| compound | method | remark | result |
|---|---|---|---|
| perovskite YScO3 (100) with a cubic Co2MnSi (110) overlayer | r2SCAN+rVV10 | this method failed a lab check: work of separation | interface separation energy 1.75 J m⁻² |
| δ-Ni2Si (101) with a rock-salt GdSb (100) overlayer | r2SCAN+rVV10 | - | interface separation energy 2.05 J m⁻²; d_min (film–substrate) 2.42 Å; contact potential difference -0.959 eV |
| tetragonal CuInS2 (110) with a tetragonal LaCuOS (102) overlayer | r2SCAN+rVV10 | - | interface separation energy 0.909 J m⁻²; d_min (film–substrate) 2.08 Å; interface dipole potential -1.04 eV |
| tetragonal Ga2AsP (100) [zincblende (110)] with a tetragonal InGaAs2 (001) [zincblende (100)] overlayer | r2SCAN+rVV10 | - | interface separation energy 0.857 J m⁻²; d_min (film–substrate) 2.35 Å; interface dipole potential -1.02 eV |
| cubic CeO2 (111) with a tetragonal TeO2 (110) overlayer | r2SCAN+rVV10 | - | interface separation energy 0.563 J m⁻²; d_min (film–substrate) 2.19 Å; interface dipole potential -0.258 eV |
| hexagonal AlN (0001)A with a cubic HfO2 (111) overlayer | r2SCAN+rVV10 | - | interface separation energy 3.17 J m⁻²; d_min (film–substrate) 1.70 Å; interface dipole potential -1.35 eV |
| sulvanite-type Cu3VSe4 (110) with a rhombohedral SrCN2 (01-12) overlayer | r2SCAN+rVV10 | - | interface separation energy 0.776 J m⁻²; d_min (film–substrate) 1.94 Å; interface dipole potential -1.13 eV |
| cubic RbMnF3 (100) with a half-Heusler TaRuSb (100) overlayer | r2SCAN+rVV10 | - | interface separation energy 0.995 J m⁻²; d_min (film–substrate) 2.21 Å; interface dipole potential 0.190 eV |
| rhombohedral Al4C3 (0001) with a cubic Na2S (111) overlayer | r2SCAN+rVV10 | - | interface separation energy 0.328 J m⁻²; d_min (film–substrate) 2.66 Å; interface dipole potential -1.04 eV |
| monoclinic Bi2Se3O10 (11-1) with an orthorhombic CsO (010) overlayer | r2SCAN+rVV10 | - | interface separation energy 0.617 J m⁻²; d_min (film–substrate) 2.18 Å; interface dipole potential -1.58 eV |
| Cmcm Pd3Te2(110) on I4/mmm Cs2HgO2(101) | r2SCAN+rVV10 | this method failed a lab check: work of separation | interface separation energy 0.535 J m⁻² |
| cubic SrTiO3 (100) with a cubic Na2S (110) overlayer, coincidence cell 4 | r2SCAN+rVV10 | - | interface separation energy 1.14 J m⁻²; d_min (film–substrate) 2.31 Å; interface dipole potential -0.434 eV |
| monoclinic TaS3 (10-2) with an AlB2-type YSi2 (11-20) overlayer | r2SCAN+rVV10 | - | interface separation energy 0.648 J m⁻²; d_min (film–substrate) 2.24 Å; contact potential difference -0.818 eV |
| hexagonal BN (0001) with a cubic CuCl (110) overlayer | r2SCAN+rVV10 | - | interface separation energy 0.150 J m⁻²; d_min (film–substrate) 2.18 Å; interface dipole potential 0.749 eV |
| rhombohedral Ba2BiSbO6 (11-20) with a spinel ZnCr2O4 (110) overlayer | r2SCAN+rVV10 | - | interface separation energy 2.12 J m⁻²; d_min (film–substrate) 1.96 Å; interface dipole potential 1.06 eV |
| tetragonal RuIn3 (101) with a hexagonal Re (0001) overlayer | r2SCAN+rVV10 | this method failed a lab check: work of separation | interface separation energy 2.92 J m⁻² |
| Cmcm YSi(111) on C2/m NbSb2(20-1) | r2SCAN+rVV10 | - | interface separation energy 1.67 J m⁻²; d_min (film–substrate) 2.53 Å; contact potential difference -1.18 eV |
| tetragonal Pd4S (001) with a cubic V3Sn (100) overlayer | r2SCAN+rVV10 | - | interface separation energy 4.42 J m⁻²; d_min (film–substrate) 2.39 Å; contact potential difference -0.894 eV |
| orthorhombic ZrGeTe4 (010) with a monoclinic NbAs2 (001) overlayer | r2SCAN+rVV10 | this method failed a lab check: work of separation | interface separation energy 1.18 J m⁻² |
| P4/mbm Hf3Si2(110) on P42/nmc ZrO2(101), fit 3 | r2SCAN+rVV10 | this method failed a lab check: work of separation | interface separation energy 2.38 J m⁻² |
| orthorhombic Y4C5 (010) with a bcc Na (110) overlayer | r2SCAN+rVV10 | - | interface separation energy 1.04 J m⁻²; d_min (film–substrate) 2.44 Å; contact potential difference 0.119 eV |
| orthorhombic Ba2ZnAs2 (110) with a fcc Pd (110) overlayer, coincidence cell 2 | r2SCAN+rVV10 | this method failed a lab check: work of separation | interface separation energy 2.19 J m⁻² |
| tetragonal Ba4As2O (001) with a hexagonal Sr (0001) overlayer | r2SCAN+rVV10 | this method failed a lab check: work of separation | interface separation energy 0.530 J m⁻² |
| hcp Tl (10-10) with a tetragonal CuMnAs (001) overlayer | r2SCAN+rVV10 | - | interface separation energy 1.84 J m⁻²; d_min (film–substrate) 2.72 Å; contact potential difference 1.01 eV |